DFT results

Task: estimate the DFT-r2SCAN result for orthorhombic Co2Si(100) surface [Pnma, no. 62] (top layer Co, then Co and Si).
Answer: scalar surface stress ½ Tr f (positive if tensile) -0.6 N/m

Task: estimate the DFT-r2SCAN result for orthorhombic MgNi2Sn2(100) surface [Pmmn, no. 59] (top layer MgNi2Sn2, then MgNi2Sn2).
Answer: perpendicular relaxation of the outermost magnesium atoms away from the slab's central plane 0.12 Å, perpendicular relaxation of the outermost nickel atoms away from the slab's central plane -0.17 Å and perpendicular relaxation of the outermost tin atoms away from the slab's central plane 0.12 Å

Task: estimate the DFT-HSE06 result for diffusion of Si-site P via Si vacancies in 4H-SiC (+1 charge state) (remark: The program warned of excitonic_instability at the lowest form or on the highest hop, so an electronic state may not be the lowest; At the highest saddle the closed shell isn't the lowest electronic state; If the spin changes on the way, to 2 unpaired electrons, the barrier in r2SCAN could be as low as 5.53 eV; If the spin changes on the way, to 2 unpaired electrons, the barrier in HSE06 could be as low as 6.24 eV; this method missed its lab check).
Answer: migration barrier in the (0 0 1) plane 6.96 eV

Q: What does DFT-HSE06 give for olivine Mg2GeO4(010) surface (top layer a half-occupied layer of Mg, then O, from the bulk band edges)?
A: The VBM depth below vacuum is 8.1 eV.

Q: What does r2SCAN with HSE06 band edges give for a missing Se atom in orthorhombic Cu2HgSiSe2S2 [Fmm2, no. 42] (in the growth that favours it most)?
A: The formation energy with the Fermi level at midgap is 1.12 eV.

Task: estimate the r2SCAN with HSE06 band edges result for a native O interstitial in rhombohedral Li8PbO6 [R-3, no. 148].
Answer: E_ZPL (hole capture, initial charge -2) 2.83 eV, Franck-Condon shift d_FC for capture of a hole by a center of charge -2 1.15 eV, average phonon energy for hole capture in charge state -2 51 meV, lower limit of the Huang-Rhys parameter for hole capture at q = -2 22.7, classical NMP hole-capture barrier (initial charge state -2) 0.62 eV and PL band maximum ħω_max for radiative capture of a VBM hole in charge state -2 1.68 eV

Task: estimate the DFT-r2SCAN result for orthorhombic Sr3CuFe2O8(010) surface [Pmmm, no. 47] (top layer Sr3O3, then CuFe2O5).
Answer: E_vac − E_F 2.7 eV

Task: estimate the r2SCAN with HSE06 band edges result for F on the S site in orthorhombic RhSbS3 [Pnma, no. 62] (site 4c at 0.17 0.25 0.49).
Answer: unpaired-electron count n_unp at a net charge of +1 0.00, unpaired-electron count n_unp at a net charge of -1 0.00 and unpaired-electron count n_unp at a net charge of -2 1

Q: What does r2SCAN+U give for trigonal BaCaFe4O8(0001) surface [P-31m, no. 162] (top layer a half-occupied layer of Ca, then 3 O)?
A: The surface formation energy is 1.0 J/m².

Q: What does r2SCAN+rVV10 give for the (110) surface of La5RuTe2 [Pbam] (ending in half a plane of Te over 2 La and, on the other side, ending in half a plane of Te over La)?
A: The average surface energy of the two slab faces is 0.88 J/m² and the azimuthally averaged mean surface stress (tensile > 0) is 0.8 N/m.

Task: estimate the r2SCAN with HSE06 band edges result for an Al antisite on the Ge site in cubic LiAlGe [F-43m, no. 216] (in the growth that favours it most).
Answer: formation energy at the VBM for charge state 0 0.94 eV and formation energy at the VBM for charge state -1 0.95 eV

Task: estimate the r2SCAN+rVV10 result for CoPt3O8 [R-3m].
Answer: depth of the monolayer valence band maximum below the vacuum level 7.53 eV, E_vac − E_CBM (monolayer) 6.95 eV, single-layer total magnetization 1 μB per formula unit, out-of-plane distance between a layer's outermost nuclei 1.97 Å, relaxation strain of the exfoliated layer -0.3 % and basal spacing of the crystal 4.25 Å

Q: What does r2SCAN with HSE06 band edges give for a S antisite on the Cd site in tetragonal CdZnS2 [P-4m2, no. 115] (remark: further charges may be stable)?
A: The charge-state transition level (2+/1+) referenced to the VBM is 0.03 eV, the charge-state transition level (2+/1+) under the CBM is 2.51 eV, the charge-state transition level (1+/0) referenced to the VBM is 0.68 eV, the charge-state transition level (1+/0) under the CBM is 1.86 eV, the charge-state transition level (0/2-) referenced to the VBM is 2.00 eV and the charge-state transition level (0/2-) under the CBM is 0.54 eV.

Task: estimate the r2SCAN with HSE06 band edges result for Li on the Mg site in LiNbO3-type MgTiO3.
Answer: luminescence band width at 300 K for capture of an electron by the defect with charge 0 0.70 eV

Task: estimate the r2SCAN with HSE06 band edges result for Ga on the Ge site in kyanite-type Al2GeO5 [P-1, no. 2] (site 2i at 0.21 0.7 0.07, in the growth that favours it most) (remark: further charges may be stable).
Answer: formation energy at the VBM for charge state 0 1.51 eV and formation energy at the VBM for charge state -1 3.34 eV

Task: estimate the r2SCAN with HSE06 band edges result for Y vacancy in Y4Zr3O12 [P-1] (site 2i at 0.3 0.13 0.61, in the growth that favours it most) (remark: further charges may be stable).
Answer: formation energy at the VBM for charge state -3 10.65 eV